Computed values

Q: What does LAK on r²SCAN geometries give for an O atom (bonded to 2 In and 1 Ga; to 3 In and 1 Ga without the defect; 2.34 Å from the defect) at an O vacancy holding two H (charge 0; as two H on metals; the missing O was bonded to 2 In and 1 Ga; nearest metals Ga at 1.8 Å, In at 2.3 Å, Zn at 2.8 Å, In at 2.9 Å and Zn at 3.5 Å) in a-InGaZnO<sub>4</sub> obtained at a quenching rate of 270 K ps⁻¹ (remark: such values missed their lab check; a learned potential made the glass; includes a lasting rearrangement of the glass)?
A: The ¹⁷O quadrupolar coupling constant C_Q is 4.85 MHz.